Crystal, Space group, Theory, Cell volume per atom [Å³/atom]
Cd5TeS4, I-4, DFT (r2SCAN), 27.1
PbNi7Ta16O48, "P-1, No. 2", r2SCAN+U, 11.6